Computed values

binding of C2H7NO to [Au(C2H7NO)(H2O)3]³⁺ in water to give [Au(C2H7NO)2(H2O)]³⁺ and 2 H2O, ligand, in any protonation state: ethanolamine by ωB97M-V/SMD//B3LYP-D4 with 12 explicit outer waters (remark: this method missed its lab check; the method's mean absolute error on like measurements is 2.5 log units) => log K for binding at 25 °C 11.4, standard Gibbs free energy of reaction at 25 °C -65.2 kJ/mol
[Cu(H2O)6]²⁺ + C8H4O4²⁻ = [Cu(C8H4O4)(H2O)5] + H2O (aqueous), ligand, in any protonation state: phthalate by PBE0-D3(BJ)/SMD//B3LYP-D4 with no outer waters (remark: the same calculation in ωB97M-V/SMD missed its lab check; the method's mean absolute error on like measurements is 10.0 log units) => log K for binding at 25 °C 14.7
reaction of [Co(H2O)6]²⁺ with C7H5N2⁻ in water to give [Co(C7H6N2)(OH)(H2O)3]⁺ and 2 H2O, ligand, in any protonation state: benzimidazole by ωB97M-V/SMD//B3LYP-D4 with 12 explicit outer waters (remark: this method missed its lab check; the method's mean absolute error on like measurements is 2.5 log units) => log K for binding at 25 °C 7.3, standard Gibbs free energy of reaction at 25 °C -41.4 kJ/mol
aqueous equilibrium [Ce(H2O)8]³⁺ + C4H2O4²⁻ ⇌ [Ce(C4H2O4)(H2O)8]⁺, ligand, in any protonation state: maleate by ωB97M-V/C-PCM//B3LYP-D4 with no outer waters (remark: the same calculation in ωB97M-V/SMD missed its lab check) => log K for binding at 25 °C 24.4
the aqueous equilibrium [Zn(C5H7O2)(H2O)4]⁺ + C5H7O2⁻ ⇌ [Zn(C5H7O2)2(H2O)2] + 2 H2O, ligand, in any protonation state: acetylacetonate by r2SCAN-D4/SMD//B3LYP-D4 with no outer waters (remark: the same calculation in ωB97M-V/SMD missed its lab check; the method's mean absolute error on like measurements is 10.1 log units) => log K for binding at 25 °C 11.1
the aqueous equilibrium [Mn(H2O)6]²⁺ + Br⁻ ⇌ [MnBr(H2O)5]⁺ + H2O by r2SCAN-D4/SMD//B3LYP-D4 with 12 explicit outer waters (remark: the same calculation in ωB97M-V/SMD missed its lab check; the method's mean absolute error on like measurements is 2.9 log units) => log K for binding at 25 °C -0.1
C2O4²⁻ coordination to aqueous [Y(C2O4)(H2O)7]⁺ forming [Y(C2O4)2(H2O)4]⁻ with loss of 3 H2O, ligand, in any protonation state: oxalate by r2SCAN-D4/SMD//B3LYP-D4 with no outer waters (remark: the same calculation in ωB97M-V/SMD missed its lab check; the method's mean absolute error on like measurements is 10.1 log units) => log K for binding at 25 °C 15.0
C6H4O2²⁻ coordination to aqueous [La(C6H4O2)(H2O)7]⁺ forming [La(C6H4O2)2(H2O)5]⁻ with loss of 2 H2O, ligand, in any protonation state: catecholate by r2SCAN-D4/SMD//B3LYP-D4 with no outer waters (remark: the same calculation in ωB97M-V/SMD missed its lab check; the method's mean absolute error on like measurements is 10.1 log units) => log K for binding at 25 °C 15.4
reaction [HfCl2(H2O)5]²⁺(aq) + Cl⁻(aq) ⇌ [HfCl3(H2O)4]⁺(aq) + H2O by PBE0-D3(BJ)/SMD//B3LYP-D4 with 12 explicit outer waters (remark: the same calculation in ωB97M-V/SMD missed its lab check; the method's mean absolute error on like measurements is 3.3 log units) => log K for binding at 25 °C -2.8
the aqueous equilibrium [Mn(H2O)6]²⁺ + C10H12N2O8⁴⁻ ⇌ [Mn(C10H12N2O8)(H2O)]²⁻ + 5 H2O, ligand, in any protonation state: ethylenediaminetetraacetate by PBE0-D3(BJ)/SMD//B3LYP-D4 with 12 explicit outer waters (remark: the same calculation in ωB97M-V/SMD missed its lab check; the method's mean absolute error on like measurements is 3.3 log units) => log K for binding at 25 °C 31.0
aqueous equilibrium [Au(H2O)2]⁺ + C10H12N2O8⁴⁻ ⇌ [Au(C10H13N2O8)(OH)]³⁻ + H2O, ligand, in any protonation state: ethylenediaminetetraacetate by LC-ωPBE-D3(BJ)/SMD//B3LYP-D4 with no outer waters (remark: the same calculation in ωB97M-V/SMD missed its lab check; the method's mean absolute error on like measurements is 10.4 log units) => log K for binding at 25 °C 21.2
aqueous equilibrium [Ag(SO4)(H2O)3]⁻ + SO4²⁻ ⇌ [Ag(SO4)2(H2O)]³⁻ + 2 H2O, ligand, in any protonation state: sulfate by r2SCAN-D4/SMD//B3LYP-D4 with 12 explicit outer waters (remark: the same calculation in ωB97M-V/SMD missed its lab check; the method's mean absolute error on like measurements is 2.9 log units) => log K for binding at 25 °C -1.9
complex-formation step [Pd(NO3)(H2O)3]⁺ + NO3⁻ → [Pd(NO3)2(H2O)2] + H2O in aqueous medium, ligand, in any protonation state: nitrate by PBE0-D3(BJ)/SMD//B3LYP-D4 with no outer waters (remark: the same calculation in ωB97M-V/SMD missed its lab check; the method's mean absolute error on like measurements is 10.0 log units) => log K for binding at 25 °C 2.7
binding of Br⁻ to [CuBr(H2O)3] in water to give [CuBr2]⁻ and 3 H2O by LC-ωPBE-D3(BJ)/SMD//B3LYP-D4 with no outer waters (remark: the same calculation in ωB97M-V/SMD missed its lab check; the method's mean absolute error on like measurements is 10.4 log units) => log K for binding at 25 °C 14.1
[Mn(H2O)6]^3+ + H3SiO4^- <=> [Mn(H3SiO4)(H2O)5]^2+ + H2O (aqueous), ligand, in any protonation state: silicate by LC-ωPBE-D3(BJ)/SMD//B3LYP-D4 with no outer waters (remark: the same calculation in ωB97M-V/SMD missed its lab check; the method's mean absolute error on like measurements is 10.4 log units) => log K for binding at 25 °C 27.1
formation of [Al(C2H4NO2)(H2O)4]²⁺ and 2 H2O from [Al(H2O)6]³⁺ and C2H4NO2⁻ in aqueous solution, ligand, in any protonation state: glycinate by LC-ωPBE-D3(BJ)/SMD//B3LYP-D4 with no outer waters (remark: the same calculation in ωB97M-V/SMD missed its lab check; the method's mean absolute error on like measurements is 10.4 log units) => log K for binding at 25 °C 21.1
C6H4O2²⁻ coordination to aqueous [Y(C6H4O2)(H2O)6]⁺ forming [Y(C6H4O2)2(H2O)4]⁻ with loss of 2 H2O, ligand, in any protonation state: catecholate by PBE0-D3(BJ)/SMD//B3LYP-D4 with 12 explicit outer waters (remark: the same calculation in ωB97M-V/SMD missed its lab check; the method's mean absolute error on like measurements is 3.3 log units) => log K for binding at 25 °C 7.7
displacement of 2 H2O from [Pb(H2O)6]²⁺ by Br⁻ to yield [PbBr(H2O)4]⁺ in water by r2SCAN-D4/SMD//B3LYP-D4 with 12 explicit outer waters (remark: the same calculation in ωB97M-V/SMD missed its lab check; the method's mean absolute error on like measurements is 2.9 log units) => log K for binding at 25 °C 0.0
the aqueous equilibrium [Ga(H2O)6]³⁺ + C9H6NO⁻ ⇌ [Ga(C9H6NO)(H2O)4]²⁺ + 2 H2O, ligand, in any protonation state: 8-hydroxyquinolinate by ωB97M-V/SMD//B3LYP-D4 with no outer waters (remark: this method missed its lab check; the method's mean absolute error on like measurements is 9.3 log units) => log K for binding at 25 °C 27.5, standard Gibbs free energy of reaction at 25 °C -157.2 kJ/mol
reaction [Ge(H2O)4]²⁺ + C2O4²⁻ ⇌ [Ge(C2O4)(H2O)] + 3 H2O in aqueous solution, ligand, in any protonation state: oxalate by r2SCAN-D4/SMD//B3LYP-D4 with no outer waters (remark: the same calculation in ωB97M-V/SMD missed its lab check; the method's mean absolute error on like measurements is 10.1 log units) => log K for binding at 25 °C 27.8
C2O4²⁻ coordination to aqueous [Sc(C2O4)(H2O)5]⁺ forming [Sc(C2O4)2(H2O)3]⁻ with loss of 2 H2O, ligand, in any protonation state: oxalate by ωB97M-V/SMD//B3LYP-D4 with 12 explicit outer waters (remark: this method missed its lab check; the method's mean absolute error on like measurements is 2.5 log units) => log K for binding at 25 °C 7.3, standard Gibbs free energy of reaction at 25 °C -41.9 kJ/mol
aqueous equilibrium [Zn(C2H4NO2)2(H2O)2] + C2H4NO2⁻ ⇌ [Zn(C2H4NO2)3]⁻ + 2 H2O, ligand, in any protonation state: glycinate by LC-ωPBE-D3(BJ)/SMD//B3LYP-D4 with no outer waters (remark: the same calculation in ωB97M-V/SMD missed its lab check; the method's mean absolute error on like measurements is 10.4 log units) => log K for binding at 25 °C 9.7
addition of one CH2N5⁻ ligand to [Sn(CH3N5)(OH)(H2O)2]⁺ in water to form neutral [Sn(CH2N5)(CH3N5)(OH)] with loss of 2 H2O, ligand, in any protonation state: 5-aminotetrazolate by r2SCAN-D4/SMD//B3LYP-D4 with 12 explicit outer waters (remark: the same calculation in ωB97M-V/SMD missed its lab check; the method's mean absolute error on like measurements is 2.9 log units) => log K for binding at 25 °C 6.1
aqueous ligand exchange [Ce(H2O)8]³⁺ + C4H5NO4²⁻ → [Ce(C4H5NO4)(H2O)6]⁺ + 2 H2O, ligand, in any protonation state: iminodiacetate by PBE0-D3(BJ)/SMD//B3LYP-D4 with 12 explicit outer waters (remark: the same calculation in ωB97M-V/SMD missed its lab check; the method's mean absolute error on like measurements is 3.3 log units; a structure keeps a stray imaginary mode) => log K for binding at 25 °C 8.6